DFT results

- gas-phase reaction AgBr → Ag + Br: CCSD(T)//PBE0-D3(BJ) enthalpy of bond dissociation at 298 K 270.0 kJ/mol
- the gas-phase reaction Ta(NtBu)Et3 → Ta(NtBu)Et2 + Et: ωB97M(2)//PBE0-D3(BJ) enthalpy of bond dissociation at 298 K 313.0 kJ/mol
- gas-phase reaction Mg(thd)2 → Mg(thd) + thd, thd: 2,2,6,6-tetramethyl-3,5-heptanedionato: ωB97M(2)//PBE0-D3(BJ) (remark: not checked against measurements) enthalpy of bond dissociation at 298 K 526.6 kJ/mol
- gas-phase reaction ZrF4(CO) → ZrF4 + CO: PBE0-D3(BJ) (remark: not checked against measurements) enthalpy of bond dissociation at 298 K 25.4 kJ/mol, entropy of reaction at 298 K and 1 bar 121 J/(mol K)
- gas-phase reaction InBr3(C2H4) → InBr3 + C2H4: PBE0-D3(BJ) (remark: this method missed its lab check) enthalpy of bond dissociation at 298 K 48.2 kJ/mol, entropy of reaction at 298 K and 1 bar 127 J/(mol K)
- gas-phase reaction TaH5 → TaH4 + H: CCSD(T)//PBE0-D3(BJ) (remark: not checked against measurements; the program warned about an electronic state) enthalpy of bond dissociation at 298 K 263.8 kJ/mol
- gas-phase reaction MgBr → Mg + Br: CCSD(T)//PBE0-D3(BJ) (remark: not checked against measurements) enthalpy of bond dissociation at 298 K 249.6 kJ/mol
- gas-phase reaction AlCl(OH)2 → AlCl(OH) + OH: ωB97M-V//PBE0-D3(BJ) (remark: not checked against measurements) enthalpy of bond dissociation at 298 K 537.4 kJ/mol, reaction Gibbs energy, ΔrG, at T = 298 K and p = 1 bar 491 kJ/mol, reaction Gibbs energy, ΔrG, at T = 500 K and p = 1 bar 459 kJ/mol, reaction Gibbs energy, ΔrG, at T = 700 K and p = 1 bar 428 kJ/mol
- gas-phase reaction AlMe2(NHtBu) → AlMe2 + NHtBu: ωB97M(2)//PBE0-D3(BJ) (remark: not checked against measurements) enthalpy of bond dissociation at 298 K 433.4 kJ/mol
- gas-phase reaction AlCl3(PMe3) → AlCl3 + PMe3: r2SCAN-D4//PBE0-D3(BJ) (remark: this method missed its lab check) enthalpy of bond dissociation at 298 K 156.9 kJ/mol
- gas-phase reaction Co(CO)2(NO)(OH2) → Co(CO)2(NO) + H2O: r2SCAN-D4//PBE0-D3(BJ) (remark: this method missed its lab check; the program warned about an electronic state) enthalpy of bond dissociation at 298 K 60.9 kJ/mol
- gas-phase reaction SrMe2 → SrMe + Me: CCSD(T)//PBE0-D3(BJ) (remark: not checked against measurements) enthalpy of bond dissociation at 298 K 191.9 kJ/mol
- the gas-phase reaction Li(NH2) → Li + NH2: PBE0-D3(BJ) (remark: not checked against measurements) enthalpy of bond dissociation at 298 K 282.5 kJ/mol, entropy of reaction at 298 K and 1 bar 109 J/(mol K)
- the gas-phase reaction NbCl3 → NbCl2 + Cl: r2SCAN-D4//PBE0-D3(BJ) (remark: not checked against measurements) enthalpy of bond dissociation at 298 K 426.9 kJ/mol
- gas-phase reaction SeCl(NiPr2) → SeCl + NiPr2: r2SCAN-D4//PBE0-D3(BJ) (remark: not checked against measurements) enthalpy of bond dissociation at 298 K 214.1 kJ/mol
- the gas-phase reaction AlCl2(OMe) → AlCl2 + OMe: ωB97M(2)//PBE0-D3(BJ) (remark: not checked against measurements) enthalpy of bond dissociation at 298 K 469.2 kJ/mol
- the gas-phase reaction ZrEt(OMe)3 → Zr(OMe)3 + Et: ωB97M-V//PBE0-D3(BJ) in PySCF (remark: not checked against measurements) enthalpy of bond dissociation at 298 K 276.1 kJ/mol
- gas-phase reaction AsH2Cl → AsH2 + Cl: PBE0-D3(BJ) enthalpy of bond dissociation at 298 K 309.2 kJ/mol, entropy of reaction at 298 K and 1 bar 122 J/(mol K)
- the gas-phase reaction As(hmds)3 → As(hmds)2 + hmds, hmds: bis(trimethylsilyl)amido: ωB97M(2)//PBE0-D3(BJ) (remark: not checked against measurements) enthalpy of bond dissociation at 298 K 246.8 kJ/mol
- the gas-phase reaction ReCp(CO)3 → ReCp(CO)2 + CO: PBE0-D3(BJ) (remark: not checked against measurements) enthalpy of bond dissociation at 298 K 304.7 kJ/mol, entropy of reaction at 298 K and 1 bar 150 J/(mol K)
- gas-phase reaction RuH2(CO)4 → RuH(CO)4 + H: ωB97M-V//PBE0-D3(BJ) (remark: not checked against measurements) enthalpy of bond dissociation at 298 K 309.6 kJ/mol, reaction Gibbs energy, ΔrG, at T = 298 K and p = 1 bar 272 kJ/mol, reaction Gibbs energy, ΔrG, at T = 500 K and p = 1 bar 247 kJ/mol, reaction Gibbs energy, ΔrG, at T = 700 K and p = 1 bar 220 kJ/mol
- gas-phase reaction MoCl5(NHMe) → MoCl5 + NHMe: ωB97M(2)//PBE0-D3(BJ) (remark: not checked against measurements) enthalpy of bond dissociation at 298 K 166.8 kJ/mol
- gas-phase reaction MoH6 → MoH5 + H: PBE0-D3(BJ) (remark: not checked against measurements) enthalpy of bond dissociation at 298 K 249.1 kJ/mol, entropy of reaction at 298 K and 1 bar 130 J/(mol K)
- the gas-phase reaction MnH(CO)5 → Mn(CO)5 + H: r2SCAN-D4//PBE0-D3(BJ) (remark: not checked against measurements) enthalpy of bond dissociation at 298 K 271.5 kJ/mol
- gas-phase reaction Ga(iPr-amd)3 → Ga(iPr-amd)2 + iPr-amd, iPr-amd: N,N'-diisopropylacetamidinato: r2SCAN-D4//PBE0-D3(BJ) (remark: not checked against measurements) enthalpy of bond dissociation at 298 K 330.9 kJ/mol
- the gas-phase reaction HfCl3(OEt) → HfCl2(OEt) + Cl: ωB97M(2)//PBE0-D3(BJ) (remark: not checked against measurements) enthalpy of bond dissociation at 298 K 509.4 kJ/mol
- the gas-phase reaction RuF → Ru + F: CCSD(T)//PBE0-D3(BJ) (remark: not checked against measurements; spin-orbit coupling is treated only roughly) enthalpy of bond dissociation at 298 K 394.9 kJ/mol
- the gas-phase reaction SnMe3Cl → SnMe2Cl + Me: ωB97M(2)//PBE0-D3(BJ) enthalpy of bond dissociation at 298 K 296.6 kJ/mol
- gas-phase reaction Rh(acac)(C2H4)2 → Rh(C2H4)2 + acac, acac: acetylacetonato: PBE0-D3(BJ) (remark: not checked against measurements) enthalpy of bond dissociation at 298 K 351.1 kJ/mol, entropy of reaction at 298 K and 1 bar 225 J/(mol K)
- gas-phase reaction Si(OMe)3(OtBu) → Si(OMe)3 + OtBu: r2SCAN-D4//PBE0-D3(BJ) (remark: not checked against measurements) enthalpy of bond dissociation at 298 K 491.3 kJ/mol
- the gas-phase reaction GaCl2(OiPr) → GaCl(OiPr) + Cl: PBE0-D3(BJ) (remark: not checked against measurements) enthalpy of bond dissociation at 298 K 402.6 kJ/mol, entropy of reaction at 298 K and 1 bar 131 J/(mol K)
- gas-phase reaction Ti(C5Me5)(OMe)3 → Ti(C5Me5)(OMe)2 + OMe: ωB97M(2)//PBE0-D3(BJ) (remark: not checked against measurements) enthalpy of bond dissociation at 298 K 367.5 kJ/mol